{"compound": "ordered ZrSe1.5Te0.5", "system": "neutral zirconium vacancy (next to 4 Se and 2 Te) in a sheet, 24-atom cell, from the pure elements", "method": "LDA", "remark": "doubtful: it includes the strain energy of another functional's geometry", "defect formation energy [eV]": 5.3}
{"compound": "FeIr2Pd", "space_group": "R-3m", "system": "(11-20) surface, 5.4 Å film", "method": "PBEsol", "surface formation energy [J/m^2]": 2.8}
{"compound": "Pt2CuIn", "space_group": "P4/mmm", "method": "PBEsol", "K0 [GPa]": 199}
{"compound": "NpSbTe", "space_group": "P4/nmm", "system": "neutral Np vacancy, 24-atom cell", "method": "PBEsol", "mean radial shift ⟨Δr⟩ of the defect's first neighbours (negative if inward) [Å]": -0.027, "largest displacement of a host atom [Å]": 0.060}